Calculations on MgPd5Te [P4/mmm] with r²SCAN yield a resistivity from phonons at 300 K (in the basal plane) of 26.10 μΩ cm, a resistivity from phonons at 300 K (along c) of 16.44 μΩ cm, an electron-phonon coupling constant λ of 0.241 and an electrons' mean free path at 300 K of 13.57 nm.
Calculations on Hf2Ru [P4/mmm] with r²SCAN yield a resistivity from phonons at 300 K (in the basal plane) of 26.59 μΩ cm, a resistivity from phonons at 300 K (along c) of 54.43 μΩ cm, an electron-phonon coupling constant λ of 0.625 and an electrons' mean free path at 300 K of 6.357 nm.
With GGA-PBEsol, we obtain for Ta2V2C3 [R3m] (remark: doubtful) a resistivity from phonons at 300 K (in the basal plane) of 80.16 μΩ cm, a resistivity from phonons at 300 K (along c) of 151.9 μΩ cm, an electron-phonon coupling constant λ of 0.616 and an electrons' mean free path at 300 K of 3.505 nm.
Calculations on La3CaMg2 [P4/mmm] with r²SCAN (remark: doubtful) yield a resistivity from phonons at 300 K (in the basal plane) of 54.32 μΩ cm, a resistivity from phonons at 300 K (along c) of 462.0 μΩ cm, an electron-phonon coupling constant λ of 0.307 and an electrons' mean free path at 300 K of 4.833 nm.
Calculations on Nb2BSb [P63/mmc] with r²SCAN yield a resistivity from phonons at 300 K (in the basal plane) of 44.56 μΩ cm, a resistivity from phonons at 300 K (along c) of 15.48 μΩ cm, an electron-phonon coupling constant λ of 0.317 and an electrons' mean free path at 300 K of 7.865 nm.
With GGA-PBEsol, we obtain for La2PTe [P4/mmm] (on the lattice of La2AsTe) a resistivity from phonons at 300 K (in the basal plane) of 22.44 μΩ cm, a resistivity from phonons at 300 K (along c) of 26.93 μΩ cm, an electron-phonon coupling constant λ of 0.276 and an electrons' mean free path at 300 K of 9.057 nm.
With r²SCAN, we obtain for Pd2AuIn2 [P3m1] a resistivity from phonons at 300 K (in the basal plane) of 9.286 μΩ cm, a resistivity from phonons at 300 K (along c) of 21.46 μΩ cm, an electron-phonon coupling constant λ of 0.425 and an electrons' mean free path at 300 K of 10.24 nm.
Calculations on SrAg2GaSi [I4mm] with r²SCAN yield a resistivity from phonons at 300 K (in the basal plane) of 21.14 μΩ cm, a resistivity from phonons at 300 K (along c) of 9.983 μΩ cm, an electron-phonon coupling constant λ of 0.393 and an electrons' mean free path at 300 K of 9.955 nm.
With r²SCAN, we obtain for ScPt2Zn [I4/mmm] a resistivity from phonons at 300 K (in the basal plane) of 18.88 μΩ cm, a resistivity from phonons at 300 K (along c) of 3.515 μΩ cm, an electron-phonon coupling constant λ of 0.195 and an electrons' mean free path at 300 K of 17.75 nm.
With GGA-PBEsol, we obtain for Ni2GaAl [P4/mmm] a resistivity from phonons at 300 K (in the basal plane) of 7.299 μΩ cm, a resistivity from phonons at 300 K (along c) of 8.520 μΩ cm, an electron-phonon coupling constant λ of 0.352 and an electrons' mean free path at 300 K of 13.24 nm.
Calculations on LuZr3Al8 [P3m1] with r²SCAN yield a resistivity from phonons at 300 K (in the basal plane) of 30.28 μΩ cm, a resistivity from phonons at 300 K (along c) of 34.12 μΩ cm, an electron-phonon coupling constant λ of 0.170 and an electrons' mean free path at 300 K of 9.239 nm.
Calculations on SrScRu2Ge2 [P4mm] with r²SCAN yield a resistivity from phonons at 300 K (in the basal plane) of 79.47 μΩ cm, a resistivity from phonons at 300 K (along c) of 87.66 μΩ cm, an electron-phonon coupling constant λ of 0.413 and an electrons' mean free path at 300 K of 3.401 nm.
With r²SCAN, we obtain for Au2AgAl [P4/mmm] (with the lattice vectors of Au2AgZn) a resistivity from phonons at 300 K (in the basal plane) of 5.981 μΩ cm, a resistivity from phonons at 300 K (along c) of 7.008 μΩ cm, an electron-phonon coupling constant λ of 0.332 and an electrons' mean free path at 300 K of 17.13 nm.
With GGA-PBEsol, we obtain for BaPd2P4 [I4/mmm] a resistivity from phonons at 300 K (in the basal plane) of 33.84 μΩ cm, a resistivity from phonons at 300 K (along c) of 66.43 μΩ cm, an electron-phonon coupling constant λ of 0.347 and an electrons' mean free path at 300 K of 7.581 nm.
Calculations on TiPd [P4/nmm] with GGA-PBEsol yield a resistivity from phonons at 300 K (in the basal plane) of 18.93 μΩ cm, a resistivity from phonons at 300 K (along c) of 32.18 μΩ cm, an electron-phonon coupling constant λ of 0.375 and an electrons' mean free path at 300 K of 5.402 nm.
With GGA-PBEsol, we obtain for W2AlC [P63/mmc] (with the lattice vectors of Ti2AlC) a resistivity from phonons at 300 K (in the basal plane) of 30.35 μΩ cm, a resistivity from phonons at 300 K (along c) of 59.72 μΩ cm, an electron-phonon coupling constant λ of 0.895 and an electrons' mean free path at 300 K of 3.068 nm.